Computed values

According to r2SCAN meta-GGA, the Ag-Au-Al compound Ag2Au8Al (No. 12) has an E_f of -0.11 eV per atom. According to r2SCAN meta-GGA, RhGeTe (No. 61) has a density-of-states mass of conduction electrons of 0.59 m_e, an effective density of states in the conduction band at room temperature of 1.2e+19 per cm³, an energy offset of the second conduction band from the first of 0.24 eV, an effective hole mass of 0.51 m_e, a valence band DOS mass of 1.8 m_e and an effective density of states in the valence band at room temperature of 6.2e+19 per cm³. According to r2SCAN meta-GGA, La2Pd3ZnGa4 (P-4m2) has an average Bader volume of La of 22.3 Å³, an average Bader volume of Pd of 22.3 Å³, an average Bader volume of Zn of 17.0 Å³ and an average Bader volume of Ga of 17.0 Å³. According to r2SCAN meta-GGA, calcium lanthanum platinum antimonide (CaLaPt10Sb2) (No. 148) has a magnitude of CQ(La) of 44.7 MHz, a highest NQR transition frequency for La of 9.59 MHz, a Vzz(Sb) of -26.5 ×10²¹ V/m², an electric field gradient asymmetry η at the antimony nucleus of 0.00, a magnitude of CQ(Sb) of 348 MHz and a highest NQR transition frequency for Sb of 104 MHz. According to r²SCAN+rVV10, BaNa2OTe (No. 123) has a density-of-states mass of conduction electrons of 0.58 m_e, an effective density of states in the conduction band at room temperature of 1.1e+19 per cm³, an energy offset of the second conduction band from the first of 0.73 eV, an effective hole mass of 0.85 m_e, a valence band DOS mass of 7.4 m_e and an effective density of states in the valence band at room temperature of 5.1e+20 per cm³. According to r2SCAN meta-GGA, BaGeB2O6 (No. 148) has an elastic tensor component C15 of -20.6 GPa. According to r2SCAN meta-GGA, hafnium tin fluoride (Hf2SnF11) (No. 72) has a magnetic moment per atom of 0.00 μB per atom. According to r2SCAN meta-GGA, the Ca-Ir-In compound CaIr2In7 (No. 139) has a volume per atom of 22.8 Å³/atom. According to r2SCAN meta-GGA, the Y-Fe-Ga compound Y3Fe2Ga9 (No. 71) has a Vzz(Fe) of -3.80 ×10²¹ V/m² and an electric field gradient asymmetry η at the iron nucleus of 0.52. According to r2SCAN meta-GGA, the Y-Co compound Y5Co19 (No. 166) has an Y 4d orbital occupancy per atom of 2.4, an yttrium 4d band centre (filled states only, Fermi level at zero) of -2.65 eV, a Co 3d orbital occupancy per atom of 7.8 and a cobalt 3d band centre (filled states only, Fermi level at zero) of -2.74 eV. According to r2SCAN meta-GGA, Yb2O2Te (P-3m1) has a volume per atom of 18.7 Å³/atom. At the r2SCAN meta-GGA level, K2SbB3O8 (P21/c) shows an elastic tensor component C44 of 26.0 GPa, an elastic tensor component C55 of 43.4 GPa, an elastic tensor component C66 of 38.0 GPa, an elastic tensor component C15 of 24.4 GPa, an elastic tensor component C25 of 9.3 GPa and an elastic tensor component C35 of 10.4 GPa. According to r²SCAN+U, scandium vanadium oxide (ScV2O4) (No. 141) has a C_abs/V of a small sphere in water (400–700 nm) of 2.2 μm²/μm³ and a C_abs/V of a small sphere in water (700–1350 nm) of 1.2 μm²/μm³. At the r2SCAN meta-GGA level, calcium cobalt iridium germanide (CaCoIrGe2) (No. 119) shows a Vzz(Ca) of -2.02 ×10²¹ V/m², an electric field gradient asymmetry η at the calcium nucleus of 0.00, a magnitude of CQ(Ca) of 1.99 MHz, a highest NQR transition frequency for Ca of 0.427 MHz, a Vzz(Co) of -3.16 ×10²¹ V/m² and an electric field gradient asymmetry η at the cobalt nucleus of 0.05. According to r²SCAN+U, Ca2Fe2O5 (Pbam) has a density-of-states mass of conduction electrons of 1.7 m_e, an effective density of states in the conduction band at room temperature of 5.5e+19 per cm³, an energy of the next same-spin conduction band above the lowest conduction band of 0.16 eV, an effective hole mass of 2.1 m_e, a valence band DOS mass of 9.2 m_e and an effective density of states in the valence band at room temperature of 7e+20 per cm³. According to r²SCAN+rVV10, TlAs4O6I (P6/mmm) has an E_f of -1.21 eV per atom.